DFT results

- Ni₃Ag₂Cu (#156): PET-OMat-S (machine-learned potential) (remark: without LO-TO splitting) highest zone-center phonon frequency 272 cm-1